| formula | symmetry | system | theory | remark | largest atomic shift in the host crystal [Å] |
|---|---|---|---|---|---|
| Si<sub>9</sub>C | I-4 | F<sub>i</sub>[0], 30-atom simulation cell | r²SCAN | - | 0.559 |
| Na5PuO6 | C2/m | neutral O vacancy (site 1 of 2), 36-atom cell | GGA-PBEsol | - | 0.324 |
| Sr-Ag-Zn-Ga compound Sr<sub>2</sub>AgZn<sub>4</sub>Ga<sub>3</sub> | P-4m2 | Zn<sub>i</sub>[0], 30-atom simulation cell | r²SCAN | - | 0.934 |
| melilite-type Be<sub>2</sub>Y<sub>2</sub>SiO<sub>7</sub> | - | Y<sub>i</sub>[0], 48-atom simulation cell | r²SCAN | - | 1.360 |
| Cs-Na-Tl-Bi compound CsNaTlBi | R3m | Na<sub>i</sub>[0], 32-atom simulation cell | r²SCAN | - | 0.956 |
| YGa6 | P4/nbm | neutral Ga interstitial, 28-atom cell | r²SCAN | doubtful: the result may have an error that comes from the set-up or the analysis | 1.816 |
| Ca-Pt-Sn compound CaPtSn | P31m | C<sub>i</sub>[0], 27-atom simulation cell | r²SCAN | - | 0.245 |
| calcium iridium platinum silicide CaIrPtSi<sub>2</sub> | P4/nmm | Si<sub>i</sub>[0], 30-atom simulation cell | r²SCAN | - | 0.515 |
| Sc<sub>3</sub>GeN<sub>2</sub> | P6<sub>3</sub>/mmc | N<sub>i</sub>[0], 36-atom simulation cell | r²SCAN | - | 0.183 |
| Sr2MgIn7 | P-4m2 | neutral Ar interstitial, 30-atom cell | r²SCAN | - | 1.108 |
| AcCuTeO<sub>6</sub> | P312 | Ac<sub>i</sub>[0], 27-atom simulation cell | HSE06 | - | 2.414 |
| Ta-Mo compound Ta<sub>2</sub>Mo<sub>3</sub> | R-3m | V<sub>Ta</sub>[0], 35-atom simulation cell | r²SCAN | - | 0.094 |